Computed values

crystal & space group & system & functional & remark & maximum PF/τ at room temperature with a Seebeck coefficient of at least 100 μV/K in magnitude [×10¹⁰ W/(m K² s)] \\
\hline
Cu2Ga2Se3S & C2 & holes & r²SCAN + spin-orbit coupling & The undoped crystal's own electrons and holes change the coefficient by 10 μV/K or more up to 10¹⁸ per cm³ at 900 K, and the second set's often at heavier doping and lower temperature too. Those values hang on the gap, and on giving electrons and holes the same relaxation time. r2SCAN usually makes a gap too narrow. HSE06 gives these bands a gap of 1.51 eV & 10 \\